Computed values

monoclinic CsLiUCl<sub>5</sub> (#15) | r2SCAN+U | volume per atom: 34.5 Å³/atom
hexagonal SrCu<sub>2</sub>Ga<sub>3</sub> (#191) | r2SCAN | volume per atom: 17.5 Å³/atom
Fe2CrAl (P4mm) | r2SCAN | volume per atom: 12.4 Å³/atom
monoclinic La<sub>3</sub>Ni<sub>2</sub>Si<sub>4</sub> (#12) | r2SCAN | volume per atom: 21.0 Å³/atom
Rb2CaEuBi2 (P-4m2) | r2SCAN+rVV10 | volume per atom: 43.5 Å³/atom
Ra2CeRuO6 (Fm-3m) | r2SCAN | volume per atom: 15.4 Å³/atom
tetragonal Li<sub>2</sub>SrCu<sub>2</sub>N<sub>2</sub> (#141) | r2SCAN | volume per atom: 13.5 Å³/atom
SnRuS (P21/c) | r2SCAN | volume per atom: 18.9 Å³/atom
tetragonal Ca<sub>2</sub>Rh<sub>5</sub>GaB<sub>2</sub> (#127) | r2SCAN | volume per atom: 13.8 Å³/atom
orthorhombic Sc<sub>4</sub>GeSe<sub>2</sub> (#63) | r2SCAN | volume per atom: 21.2 Å³/atom
orthorhombic Ba<sub>2</sub>BeZrS<sub>5</sub> (#36) | r2SCAN+rVV10 | volume per atom: 24.1 Å³/atom
triclinic Na<sub>2</sub>CuHgF<sub>8</sub> (#2) | r2SCAN | volume per atom: 13.2 Å³/atom